DFT results

PBEsol predicts that orthorhombic TiRu2RhAl2 in #65 has a polycrystalline longitudinal elastic wave velocity vl of 6.697 km/s, a transverse sound velocity vt of the polycrystalline aggregate of 3.694 km/s and a Debye temperature derived from elastic moduli of 514.8 K.